First-principles data

Within RPBE//r2SCAN+rVV10, the etch step (*O)SiF3 + CF3(g) → *O• + SiF3(CF3)(g) (CF3• breaking the last Si-O back bond, from the Si side; once the site has reacted with 2 HF) on non-crystalline SiO<sub>2</sub> with 4.1 F atoms per square nanometre (Si site with initial d(Si–F) = 1.56, 1.57, 1.57 Å and d(Si–O) = 1.60 Å, 1.45 nm² supercell) (remark: r2SCAN+rVV10 missed its lab check on barriers; a lower path may exist; one patch of a glass that a learned potential made; one site of one small amorphous model; other bonds change too; semilocal DFT tends to lower or remove radicals' barriers; the surface is metastable, as it has a lower form) is found to have a reverse activation energy from the adsorbed products of 0.55 eV and an effective activation energy E<sub>a</sub>,eff (largest uphill climb from any state to a later one, desorption included) of 3.12 eV.
The etch step (*Si)SiCl3 + H2O(g) → *SiH + SiCl3(OH)(g) (H2O breaking the last Si-Si back bond; once the site has reacted with 2 Cl2) on Cl-terminated Si(100)-(2×1) (one Cl per dimer atom) (A<sub>cell</sub> = 1.18 nm²) was studied in HSE06-D3(BJ)//r2SCAN+rVV10 with a CCSD(T) cluster correction (remark: r2SCAN+rVV10 missed its lab check on barriers; includes the strain of a crowded layer; may include the relief of strain in an etched pit; the saddle covers only part of the step; the saddle may be that of another motion), where its reverse activation energy relative to the adsorbed products equals 4.12 eV.